Computed values

[HSE06] MnGaB (manganese gallium boride) (C2/m, No. 12): formation energy from the elements = 0.43 eV atom⁻¹
[PET-OMat-S (machine-learned potential)] chromium(III) nitride (CrN) (Pnma, No. 62): formation energy from the elements = -0.59 eV atom⁻¹; vs experimental value: CrN (Fm-3m): formation enthalpy = -0.6073 eV/atom (298 K)
[RPA@r2SCAN] LaZrCo2Si2 (lanthanum zirconium cobalt silicide) (P-3m1, No. 164): formation energy from the elements = -0.63 eV atom⁻¹
[r2SCAN] intermetallic Ir3PtNi2 (P3m1, No. 156) (remark: doubtful: it includes the strain energy of another functional's geometry): formation energy from the elements = 0.10 eV atom⁻¹
[PBEsol] intermetallic Ru3Co2Ni (P3m1, No. 156): formation energy from the elements = 0.10 eV atom⁻¹
[HSE06] cadmium carbodiimide (CdCN2) (R-3m, No. 166): formation energy from the elements = 0.07 eV atom⁻¹
[r2SCAN] intermetallic LaAg2Pb2 (I4/mmm, No. 139): formation energy from the elements = -0.31 eV atom⁻¹
[PBEsol] AgPSe (Pnma, No. 62): formation energy from the elements = -0.03 eV atom⁻¹
[PBEsol] intermetallic VRu3 (Pm-3m, No. 221): formation energy from the elements = -0.07 eV atom⁻¹
[rev-vdW-DF2] SnGeS2 (Pmc21, No. 26), 3 + 3 superlattice: formation energy from the elements = -0.49 eV atom⁻¹
[MS-PBEl] intermetallic NbPd2 (Immm, No. 71) (remark: doubtful: it includes the strain energy of another functional's geometry): formation energy from the elements = -0.48 eV atom⁻¹
[r2SCAN+rVV10] PbAt2, two-dimensional (2D) nanosheet: formation energy from the elements = -0.76 eV atom⁻¹